DFT results

B1 PbTe, V_Te^{0} defect by r2SCAN+rVV10 with the RPA's correction => RPA-corrected tellurium vacancy formation energy 2.49 eV